[DFT-r2SCAN] Sr4SnP [P4/mmm], (101) surface, 17.4 Å film: computed band gap = 0.00 eV
[SCAN] Ni2BiSbAsP [P21, No. 4] (remark: doubtful: it includes the strain energy of another functional's geometry): energy of mixing from Ni2BiSbAs2 and Ni2BiSbP2 in the P21 structure = 11.34 meV/atom
[rev-vdW-DF2] KSrRhH6 [F-43m, No. 216]: electron effective mass = 0.60 electron masses
[r2SCAN+SOC] SrCuGaSi2 [I-4m2], (100) surface, 4.3 Å film (remark: doubtful: it includes the strain energy of another functional's geometry): surface energy = 0.90 J/m²
[DFT-PBEsol] Cs4RuO4(010) surface [C2/m, No. 12], 9.9 Å thick: ionization energy = 2.81 eV
[DFT-PBEsol] rhombohedral BaBiO3 [R-3, No. 148], Al substitutional on Bi (site 1 of 2), substitution level 1/8: density of states within about 0.4 eV of the Fermi level = 0.147 states/eV per atom
[r2SCAN+SOC] Mg2Sc2Pt3 [R-3m, No. 166], neutral Sc on the Pt site (14-fold site), 49-atom simulation cell, with respect to the elemental phases (remark: doubtful: it includes the strain energy of another functional's geometry): formation energy = 1.85 eV
[DFT-HSE06] AgZnIn [P3m1], Sn substituting for In, 1 in 9: density of states within about 0.4 eV of the Fermi level = 0.288 states/eV per atom
[PET-OMAD-S (machine-learned potential)] Ba2SnBi2 [P4/mbm, No. 127]: volume = 36.7 Å³ per atom
[DFT-r2SCAN] Rb2TaSCl5 [I4mm, No. 107], As substitutional on S, substitution level 1/4: lattice constant a = 7.078 Å, lattice constant c = 10.42 Å, mean distance from the doped site to its nearest neighbour = 2.416 Å, change in volume per atom = 0.992 %
[r2SCAN+rVV10] Ti2CoZn(110) surface [P4/mmm, No. 123], 10.6 Å thick: magnetic moment = 0.22 μB per atom
[r2SCAN+SOC] Pt3Ag [I4/mmm, No. 139]: density of states within about 0.4 eV of the Fermi level = 0.981 states/eV per atom
[HSEsol] Ba4LaO5(100) surface [I4, No. 79], 17.1 Å thick: work function = 2.40 eV
[r2SCAN+rVV10] Zr4CoAg(101) surface [P4/mcc, No. 124], 8.3 Å thick: work function = 3.54 eV
[DFT-PBEsol] CuInSSe [I212121], Zn substituting for Cu, 1 in 8: substitution energy = 0.09 eV
[optPBE-vdW] TaNb14Ir [Cmmm, No. 65], neutral missing Nb atom (site 6 of 6), 32 atoms per supercell: density of states within about 0.4 eV of the Fermi level = 1.166 states/eV per atom